Calculated properties

With PBEsol, we obtain for Ta-site Sc in HfTaC$_{2}$ in R-3m (x_Sc = 14.3%) a near-Fermi-level density of states (DOS, window half-width ≈ 0.4 eV) of 0.235 states/eV per atom.

With PBEsol, we obtain for Nb-site Mo in KNaTaNbO$_{6}$ in F-43m (substituted fraction x = 1/4) (remark: doubtful) a net spin magnetic moment per cell of 0.051 μB and a largest single-site spin moment (m$_{max}$) of 0.035 μB.

With LDA, we obtain for the M'-yttrium orthotantalate(010) surface in P2/c (t$_{film}$ = 11.1 Å) (remark: doubtful: it includes the strain energy of another functional's geometry) a surface energy γ of 1.01 J m-2.

With r²SCAN, we obtain for the Nb$_{3}$S$_{4}$(0001) surface in P6$_{3}$/m (t$_{film}$ = 6.7 Å) an E$_{vac}$ − E$_{F}$ of 4.47 eV.

With SCAN, we obtain for Al2InB3N6 in P31m a calculated band gap E$_{g}$ of 3.58 eV.

Calculations on the Ge$_{2}$Sc$_{2}$SeTe$_{4}$(010) surface in Cm (t$_{film}$ = 5.8 Å) with WC yield an E$_{vac}$ − E$_{VBM}$ of 5.04 eV.

With PBEsol, we obtain for a (110)-cut slab of CoAgAl$_{2}$ (ca. 8 Å thick, in the ordered crystal's own setting, outermost Al sites occupied by Ru) a magnetic moment per atom of 0.54 Bohr magnetons per atom.

With rVV10, we obtain for an ultrathin sheet of InGaNSb in Cm (2L) a mean nearest-neighbour (NN) spacing of 2.227 Å, a separation of the outermost nuclei along the surface normal of 15.74 Å and an average spacing between adjacent layers of 8.775 Å.

With HSEsol, we obtain for the pyrite cobalt disulphide(001) surface (t$_{film}$ = 5.4 Å) a magnetic moment per atom of 0.33 Bohr magnetons per atom.

With PBEsol, we obtain for a (10-10) film of MnPdGe (about 10 Å thick, with Ni for the outermost Pd) a calculated band gap E$_{g}$ of 0.00 eV.

Calculations on the Li$_{2}$HCl(11-20) surface in R-3m (t$_{film}$ = 11.6 Å) with PBE yield an E$_{vac}$ − E$_{VBM}$ of 5.58 eV.

With PET-MAD-S 1.6 (machine-learned potential), we obtain for SnGeSSe in R3m (remark: doubtful: it relaxed to a cell whose proportions differ from the given one's by over 8%) a modulus of rigidity (Hill average) of 16.28 GPa, a Hill-averaged Young's modulus of 40.53 GPa, an elastic tensor component C$_{11}$ of 71.85 GPa, an elastic tensor component C$_{12}$ of 20.91 GPa, an elastic tensor component C$_{13}$ of 24.56 GPa and an elastic tensor component C$_{33}$ of 20.26 GPa.

Calculations on the hexagonal tantalum disilicide(0001) surface (t$_{film}$ = 8.7 Å) with PET-MAD-S 1.6 (machine-learned potential) yield a surface energy γ of 2.26 J m-2.

With r2SCAN+D3(BJ), we obtain for Na$_{5}$LiCl$_{4}$Br$_{2}$ in C2 (remark: doubtful: it includes the strain energy of another functional's geometry) an alloy formation enthalpy from the Immm parent compounds Li$_{3}$Cl$_{2}$Br and Na$_{3}$Cl$_{2}$Br of 10.60 meV atom⁻¹.

With PBEsol, we obtain for the IrCu(110) surface in P4/mmm (t$_{film}$ = 11.3 Å) a surface energy γ of 2.49 J m-2.

With PBE, we obtain for Nb$_{6}$AsP$_{5}$ in Imm2 (remark: doubtful: it includes the strain energy of another functional's geometry) a formation enthalpy of -0.96 eV per atom.